Computed values

formula; space group; case; theory; remark; result
gaseous WOCl4(OMe2); -; name: tetrachloro(dimethyl ether)oxotungsten; B2GP-PLYP-D3(BJ)//ωB97X-D3(BJ); not checked against measurements; "IE_v 10.59 eV; adiabatic ionization potential 9.71 eV; vertical EA 2.87 eV; adiabatic EA 3.15 eV; vertical electron detachment energy of the anion 3.32 eV"
pentatungsten trisilicide; I4/mcm, no. 140; interstitial nitrogen; PBEsol + defect scattering theory; "not checked against measurements; spin-orbit coupling would change it"; orientationally averaged specific residual resistivity (dilute limit) 38.7 μΩ cm per at.%
bare W(110) slab; -; "bis(diethylamino)silane adsorbed on a full inhibitor layer of butanethiol (bound by BuSH → C4H9* + S* + ½ H2; 2.7 per nm²), less one molecule per cell,, 1.48 nm² of surface per supercell"; rev-vdW-DF2//r2SCAN+rVV10; not checked against measurements; molecular adsorption energy (negative if bound) -2.68 eV
gaseous MnMe2⁺; -; cation of: dimethylmanganese; ωB97M-V//ωB97X-D3(BJ); -; multiplicity of the electronic ground state 5
short-circuited SrRuO3/PbTiO3/SrRuO3 (001) capacitor with a tetragonal P4mm film and RuO2-terminated electrodes; -; 17 cation planes thick, ending in PbO, cubic perovskite SrRuO3 strained to fit the film, abrupt single-domain model, with Sr in place of all the outermost cations at its top interface; r2SCAN+rVV10; "not checked against measurements; carriers spilled into the film in r2SCAN+rVV10, so barriers and fields reflect a pinned band edge, not the interface; sensitive to spin; a band edge is near the Fermi level in r2SCAN+rVV10, so carriers may spill into the film; such voltages were far off in lab checks, mostly with the wrong sign"; built-in bias from the top-minus-bottom electron barrier difference at zero electric displacement -0.01 V
hydroxylated monoclinic ZrO2 (-111) surface with a bridging OH density of 4.5 nm⁻²; -; "HfCl4 adsorbed on a full inhibitor layer of bis(dimethylamino)dimethylsilane (bound by SiMe2(NMe2)2 + H* → SiC4H12N* + C2H7N; 2.3 per nm²), 1.33 nm² of surface per supercell"; r2SCAN+rVV10; "not checked against measurements; the reference layer relaxed to a lower form"; molecular adsorption energy (negative if bound) -0.37 eV
gas-phase reaction Rh(EtCp)(cod) → Rh(CH3)(cod) + cyclo[C(CH2)CHCHCHCH]; -; cod: 1,5-cyclooctadiene; optB88-vdW//PBE0-D3(BJ); not checked against measurements; molar enthalpy of reaction at 298 K 282.4 kJ mol⁻¹
acetylacetone (enol) adsorbed on Si(100)-(2×1), with one F on each dimer atom; -; molecular adsorption, coverage 0.85 nm⁻²; r2SCAN+rVV10; -; "energy cost of deforming the surface to its adsorbed geometry 0.17 eV; molecular deformation energy on adsorption 0.04 eV; adsorbate-surface interaction energy relative to the deformed fragments -1.00 eV; nonlocal dispersion component of E_ads -0.44 eV"
IGZO; P2/m, no. 10; substitutional mercury on the gallium site, cations ordered, energetically most favourable configuration at each charge; HSE; not checked against measurements; "relaxation volume in charge state -1 with the Fermi level at the valence band maximum 12.8 Å³; V_rel (q = -1, EF = CBM) 9.1 Å³; biaxial strain coefficient of the formation energy ((001) plane, tensile strain positive) in charge state -1, Fermi energy at the valence-band maximum -149 meV/%; ∂E_form/∂ε for [100] uniaxial loading with free lateral relaxation, tensile strain positive, charge -1, Fermi energy at the VBM -22 meV/%"
the aqueous equilibrium [WO2F2(OH)2]²⁻ + HF ⇌ [WO2F3(OH)]²⁻ + H2O; -; -; DLPNO-CCSD(T)/CBS//B3LYP-D4 plus ωB97M-V/SMD solvation with no outer waters; not checked against measurements, and ωB97M-V/SMD's mean absolute error on binding constants is 8.1 log units; log K at 25 °C 8.4
amorphous oxide of In and Ga in the atomic ratio 1:1; -; "O atom (bonded to 3 In and 1 Ga; 3.72 Å from the defect) at interstitial H (charge -1; as H on metal; nearest metals Ga at 1.7 Å, In at 2.0 Å, Ga at 3.3 Å, In at 3.3 Å and In at 3.4 Å)"; r²SCAN; "such values missed their lab check; a learned potential made the glass; usually not the lowest form at this charge"; "oxygen-17 quadrupolar coupling C_Q -1.37 MHz; ηQ 0.87"
C vacancy near the interface of SiO2 on 4H-SiC(11-20); -; 2.2 Å into the 4H-SiC from interface 2, at a site bonded to 4 Si, Fermi level at the VBM of 4H-SiC, against graphite; HSE; "one site in one model; not checked against measurements"; E^f (q = -2) 8.44 eV